First-principles data

orthorhombic Si4TaTi3 (Pmmm, #47) was studied in PET-MAD-S 1.6 (machine-learned potential), where its G_Hill equals 62.99 GPa, its isotropic Young's modulus in the Voigt–Reuss–Hill (VRH) scheme equals 164.2 GPa, its Voigt-Reuss-Hill Poisson ratio ν_VRH equals 0.304, its longitudinal acoustic velocity (polycrystalline average) equals 6.030 km s⁻¹, its polycrystalline transverse sound velocity equals 3.202 km s⁻¹ and its Debye temperature derived from elastic moduli equals 434.3 K.
Within DFT-r2SCAN, tetragonal CaMnSi (P4/nmm, #129) (-0.75% uniaxial strain along [001]) is found to have a net magnetization of 0.82 μB per atom.
trigonal C2HfSi (P3m1, #156) was studied in PET-OMat-S (machine-learned potential), where its lowest ω_opt(Γ) (< 0 if imaginary) equals 38.15 1/cm.
Within GFN1-xTB (tight binding), tetragonal GeSi2Sn (P-4m2, #115) (-1% uniaxial strain along [001]) is found to have a lowest ω_opt(Γ) (< 0 if imaginary) of 38.21 1/cm.